DFT results

Q: What does ωB97M-V/C-PCM//B3LYP-D4 give for the aqueous Si(GeH3)(OH)2-GeH3 + HF2⁻ reaction (Si–Ge cleavage, SiGe cluster model) (2 further explicit waters, etchant at 1 mol/L, associative path) (remark: this method missed its lab check)?
A: The product-complex free energy at 25 °C, referenced to the free reactants is -90.7 kJ/mol.

Q: What does r2SCAN-D4/SMD//B3LYP-D4 give for the aqueous cleavage of the Si-N bond of Si(NH2)(OH)2-N(SiH3)2 (a cluster model of silicon nitride) by H2PO4⁻ (3 further explicit waters, etchant at 1 mol/L, associative path) (remark: this method missed its lab check)?
A: The product-complex free energy at 25 °C, referenced to the free reactants is -22.2 kJ/mol.

Task: estimate the ωB97M-V/C-PCM//B3LYP-D4 result for water attack on B(OH)2–OSi(OH)3 with B–O bond rupture in the aqueous phase (molecular model of borosilicate glass) (6 further explicit waters, in pure water, associative path) (remark: this method missed its lab check).
Answer: product-complex free energy at 25 °C, referenced to the free reactants 11.9 kJ/mol

Q: What does ωB97M-V/SMD//B3LYP-D4 give for Si-Si bond breaking in Si(OH)2-Si by H2O with NH3 assistance, edge site, ten-atom Si cage with H termination, (100)-face cluster model, aqueous (3 further explicit waters, etchant at 1 mol/L, associative path) (remark: this method missed its lab check)?
A: The product-complex free energy at 25 °C, referenced to the free reactants is -73.0 kJ/mol.

Q: What does LC-ωPBE-D3(BJ)/SMD//B3LYP-D4 give for water attack on the Si-P bond of the SiF3-PH2 cluster (a model of phosphorus-doped silicon) in aqueous media, with cleavage of that bond (3 further explicit waters, in pure water, associative path) (remark: this method missed its lab check)?
A: The product-complex free energy at 25 °C, referenced to the free reactants is -56.7 kJ/mol.

Task: estimate the ωB97M-V/SMD//B3LYP-D4 result for the aqueous Si(OH)F2-GeH3 + OH⁻ reaction (Si–Ge cleavage, SiGe cluster model) (3 further explicit waters, etchant at 1 mol/L, associative path) (remark: this method missed its lab check).
Answer: product-complex free energy at 25 °C, referenced to the free reactants -149.4 kJ/mol

Q: What does ωB97M-V/SMD//B3LYP-D4 give for the aqueous etch step in which HF2⁻ breaks the Si-N bond of SiF2-NH in silicon nitride modeled as the ring cluster SiF2NH(SiH2NH) (3 further explicit waters, etchant at 1 mol/L, associative path) (remark: this method missed its lab check)?
A: The product-complex free energy at 25 °C, referenced to the free reactants is -158.3 kJ/mol.

Q: What does ωB97M-V/SMD//B3LYP-D4 give for the aqueous cleavage of the Si-Si bond of Si(SiH3)(OH)2-SiH3 (a cluster model of silicon) by OH⁻ (6 further explicit waters, etchant at 1 mol/L, associative path) (remark: this method missed its lab check)?
A: The product-complex free energy at 25 °C, referenced to the free reactants is -138.0 kJ/mol.

Q: What does LC-ωPBE-D3(BJ)/SMD//B3LYP-D4 give for the reaction of H3PO4 with WO2(OH)–OWO2OH (model compound for WO3) that cleaves the W–O linkage in aqueous solution (1 further explicit water, etchant at 1 mol/L, a path on which the metal first binds the new group) (remark: this method missed its lab check; includes the metal's uptake of water; the metal may hold too few waters; forms with a further bridge, which can be much lower, were left out)?
A: The product-complex free energy at 25 °C, referenced to the free reactants is -6.0 kJ/mol.

Task: estimate the ωB97M-V/SMD//B3LYP-D4 result for the aqueous cleavage of the Si-N bond of Si(NH2)(OH)2-N(SiH3)2 (a cluster model of silicon nitride) by H3PO4 with H3O⁺ (3 further explicit waters, etchant at 1 mol/L, its parts already together, associative path) (remark: this method missed its lab check).
Answer: product-complex free energy at 25 °C, referenced to the free reactants -25.6 kJ/mol

Task: estimate the LC-ωPBE-D3(BJ)/SMD//B3LYP-D4 result for Si-N bond breaking by 2 HF (aqueous, Si3N4 cluster model Si(NH2)2(OH)-N(SiH3)2) (3 further explicit waters, etchant at 1 mol/L, its parts already together, associative path) (remark: this method missed its lab check).
Answer: product-complex free energy at 25 °C, referenced to the free reactants -129.3 kJ/mol

Task: estimate the PBE0-D3(BJ)/SMD//B3LYP-D4 result for the aqueous cleavage of the Si-N bond of SiF3-NHSi(CH3)3 (a cluster model of SiCN) by acid hydrolysis with H3O⁺ (3 further explicit waters, etchant at 1 mol/L, associative path) (remark: this method missed its lab check; probably too high, as the hydronium must stay beside the bond).
Answer: product-complex free energy at 25 °C, referenced to the free reactants -40.7 kJ/mol